Simulation summary

[TM] La3Cu [P4/mmm, no. 123]: density of states within about 0.2 eV of the Fermi energy = 1.451 states/eV per atom, Fermi velocity averaged over the Fermi surface = 3.093 10⁵ m/s
[MS1] PdNi6Cu2In3 [P3m1, no. 156]: density of states within about 0.4 eV of the Fermi energy = 0.772 states/eV per atom
[LAK] BeCu2GeS4 [I-4]: E_onset (α = 10 μm⁻¹) = 2.277 eV, R(589 nm) = 27.50 %, refractive index at a wavelength of 589 nm = 3.200, 589 nm extinction coefficient = 0.126, refractive index at a wavelength of 193 nm = 2.302, 193 nm extinction coefficient = 1.237
[r²SCAN] inverse perovskite Yb3AlC (remark: doubtful: two programs disagree under PBEsol): volume per atom = 24.4 A^3/atom